Calculated properties

r2SCAN+rVV10 run on Na2SrAg2Sb2 [R-3m, #166] finished: mean Bader charge (Na) = 0.80 e, mean Bader charge (Sr) = 1.44 e, mean Bader charge (Ag) = -0.37 e, mean Bader charge (Sb) = -1.14 e
r2SCAN run on PdRhO2 delafossite finished: bulk modulus = 198 GPa
r2SCAN run on Y3Ni7Al2 [R-3m, #166] finished: shear modulus = 62.6 GPa, Young's modulus = 162 GPa, Poisson ratio = 0.29, density = 6.80 g/cm³, hydrostatic bulk modulus = 131 GPa, universal anisotropy index = 0.22
r2SCAN+U run on CoSbF5 [C2/c, #15] finished: electron effective mass = 6.90 m_e
r2SCAN run on Cs4NaU3O12 [Im-3m, #229] finished: reflectance (450 nm) = 19 %, reflectance (550 nm) = 15 %, reflectance (633 nm) = 13 %, reflectance (650 nm) = 12 %
r2SCAN run on MgPt4 [I4/m, #87] finished: reflectance (450 nm) = 65 %, reflectance (550 nm) = 65 %, reflectance (633 nm) = 65 %, reflectance (650 nm) = 65 %
r2SCAN run on Ba3Bi2ScO9 [P-3m1, #164] finished: electrons per atom (filled shells, Ba 5p) = 5.9, band centre from the Fermi level (filled shells, Ba 5p) = -12.32 eV, electrons per atom (filled shells, Bi 6s) = 1.1, band centre from the Fermi level (filled shells, Bi 6s) = -9.67 eV, electrons per atom (filled shells, Bi 6p) = 1.1, band centre from the Fermi level (filled shells, Bi 6p) = -5.35 eV
r2SCAN run on Mn17Si2C4 [P21/m, #11] finished: elastic constant (C46) = -10.8 GPa
r2SCAN run on Mg3NiIr2In3 [P-62m, #189] finished: states at Fermi level with spin-orbit coupling = 0.42 per eV per atom
r2SCAN run on Sc5Se7 [C2/m, #12] finished: formation energy = -1.9 eV/atom
r2SCAN+rVV10 run on NaInSn2Br8 [P2/m, #10] finished: energy above hull = 48 meV/atom, cohesive energy = 2.88 eV/atom, density = 4.39 g/cm³, formation energy with spin-orbit coupling = -0.996 eV/atom
r2SCAN+rVV10 shifted to the HSE06 gap run on (NH4)2C4O4 [C2/m] finished: refractive index at 589 nm (at 34° from c) = 1.44, refractive index at 589 nm (along b) = 1.68, refractive index at 589 nm (at 14° from a) = 1.85
r2SCAN+rVV10 shifted to the HSE06 gap run on NaInPo2 [I4/mcm, #140] finished: calculated onset above band gap = 0.67 eV, onset of direct absorption at 10 per μm = 1.93 eV, direct absorption at 589 nm = 27 per μm, efficiency of an ideal solar cell 0.5 μm thick by direct absorption = 13.8 %
r2SCAN run on PtCu5Ga2 [Pbam, #55] finished: field gradient Vzz (Ga) = 3.30 ×10²¹ V/m², field gradient's asymmetry (Ga) = 0.44, quadrupole coupling size (Ga) = 13.6 MHz, highest NQR line (Ga) = 7.03 MHz
r2SCAN+U run on Mn2FeF8 [I-42m, #121] finished: mean Bader charge (Mn) = 1.91 e, mean Bader charge (Fe) = 2.12 e, mean Bader charge (F) = -0.74 e
r2SCAN run on Ac2Sn2O7 [Fd-3m, #227] finished: bulk over shear modulus = 2.12, longitudinal sound speed = 5.70 km/s, transverse sound speed = 3.06 km/s, mean sound speed = 3.42 km/s, Debye temperature = 414 K, minimum lattice thermal conductivity = 1.1 W/(m K)
r2SCAN+U shifted to the HSE06 gap run on CsLiUCl5 [C2/c, #15] finished: refractive index at 589 nm (at 3° from a) = 1.68, refractive index at 589 nm (along b) = 1.69, refractive index at 589 nm (nearly perpendicular to the ab plane) = 1.70
r2SCAN+U+rVV10 run on RbKVCl6 [C2] finished: hole mass (at 10° from the normal to the ab plane) = 3.1 m_e, hole mass (at 10° from a) = 7.5 m_e, hole mass (along b) = 9.8 m_e
r2SCAN+rVV10 run on BaPtBiSb [Cmcm, #63] finished: electrons per atom (filled shells, Bi 6p) = 3.5, band centre from the Fermi level (filled shells, Bi 6p) = -3.34 eV, electrons per atom (filled shells, Sb 5s) = 1.8, band centre from the Fermi level (filled shells, Sb 5s) = -9.50 eV, electrons per atom (filled shells, Sb 5p) = 3.9, band centre from the Fermi level (filled shells, Sb 5p) = -2.90 eV
r2SCAN run on TaW3 [Cmmm, #65] finished: states at Fermi level with spin-orbit coupling = 0.38 per eV per atom, cohesive energy with spin-orbit coupling = 7.64 eV/atom
r2SCAN run on Cs3BiV2O8 [P-3m1, #164] finished: bulk over shear modulus = 2.47, longitudinal sound speed = 3.77 km/s, transverse sound speed = 1.93 km/s, mean sound speed = 2.17 km/s, Debye temperature = 239 K, minimum lattice thermal conductivity = 0.58 W/(m K)
r2SCAN+rVV10 run on RbAgPuCl6 [P-31c, #163] finished: site moments (Pu) = 3.88 μB
r2SCAN run on PdCuSn4 [I4/mcm, #140] finished: mean Bader basin volume (Pd) = 19.1 Å³, mean Bader basin volume (Cu) = 15.2 Å³, mean Bader basin volume (Sn) = 23.3 Å³
r2SCAN+rVV10 run on C2H16N2Na4O16P4Zn [P-1, #2] finished: hole mass (at 2° from [1−10]) = 7.8 m_e, hole mass (at 5° from [110]) = 13 m_e